Calculated properties

Formula; Case; Method; Remark; +6/+5 trap level above the valence band edge of amorphous InGaZnO4 [eV]
N_O with added H near the a-SiO2/a-InGaZnO4 interface; 1.1 Å into the a-InGaZnO4 from interface 2; HSE06 hybrid DFT; "one site in one model; a metastable level; the passivant doesn't stay bonded at the defect; includes a wider rearrangement of the stack; an unsure charge correction; its depth differs with its charge; this method missed its lab check"; 1.46